Simulation summary

MnCuAl<sub>2</sub> (space group P4/mmm) by r²SCAN -> log moment slope with log volume 1.06, hydrostatic bulk modulus 115 GPa
La<sub>2</sub>NiRhO<sub>6</sub> (space group C2/m) by r²SCAN+U -> log moment slope with log volume 0.03, hydrostatic bulk modulus 169 GPa
HfZnAl (space group Imma) by r²SCAN -> log moment slope with log volume 3.08, hydrostatic bulk modulus 125 GPa
Hf<sub>2</sub>Co<sub>2</sub>Sn (space group Cmmm) by r²SCAN -> log moment slope with log volume 2.86, hydrostatic bulk modulus 117 GPa